First-principles data

Formula; System; Method; Remark; Thermodynamic transition level ε(+1/0) relative to the Si valence band maximum [eV]
a Si vacancy with added 2 H near the interface of Si2N2O on Si(001); 3.5 Å into the Si from interface 1; DFT (r2SCAN); "one site in one model; includes a wider rearrangement of the stack; an unsure charge correction; a broken-symmetry spin state; the same calculation in HSE06 missed its lab check"; 0.61